Computed values

crystal  case  method  remark  result
amorphous In-Ga-Zn-O (In:Ga:Zn = 2:1:1)  O atom (neighbours In at 2.08 Å (which has 4 O), In at 2.20 Å (5 O), In at 2.22 Å (5 O), In at 2.23 Å (5 O); 2.3 Å from the defect) at an O vacancy (charge 0; the missing O was bonded to 3 In; nearest metals In at 1.7 Å, In at 1.9 Å, In at 2.3 Å, In at 3.1 Å and Ga at 3.3 Å)  r2SCAN with half a core hole  such values missed their lab check; a learned potential made the glass  chemical shift of the O K absorption edge onset vs. the same atom with the defect absent -0.36 eV; defect-induced shift of the same atom's O K-edge absorption centroid -0.22 eV
SiO<sub>2</sub>(101) surface (α-cristobalite) bearing 4.9 OH/nm² as single silanols  reaction O-H* + CoCl2(tmeda) → O-CoCl(tmeda)* + HCl (first ligand exchange; tmeda = tetramethylethylenediamine), slab model with a 1.63 nm² lateral cell  rev-vdW-DF2//r2SCAN+rVV10  r2SCAN+rVV10 missed its lab check on barriers; the saddle may be that of another motion  surface reaction barrier from the adsorbed reactant, E<sub>act</sub> 1.05 eV; transition state energy with respect to the isolated reactants 0.01 eV; E<sub>a</sub>,rev (from adsorbed products) 0.10 eV; max(E<sub>j</sub> − E<sub>i</sub>) over all states i and later states j of the reaction path, including the desorbed state 1.05 eV
the reaction AlH3(N(CH3)3)* → AlH2(N(CH3)3)* + H* on Mo(110) precovered with 5.3 I per nm²  1.12 nm² cell  rev-vdW-DF2  this method missed its lab check on clean surfaces' barriers  E<sub>a</sub>,app (from the gas-phase reactant) -2.19 eV; change in apparent activation energy relative to the clean surface, both measured from the gas phase 1.26 eV
La<sub>2</sub>O<sub>3</sub>(0001) (hexagonal phase, clean surface)  C atom (bonded to 3 H and C; one of 2 alike) of intact adsorbed iPrOH, coverage 0.83 × 10¹⁴ cm⁻²  r2SCAN on r2SCAN+rVV10 geometries  a little less sure, as it converged slowly  Bader charge of C with the core hole (hole charge included) -1.09 e; gain in QTAIM electron population of the adsorbate due to the core hole (exaggerates the charge transfer) 0.09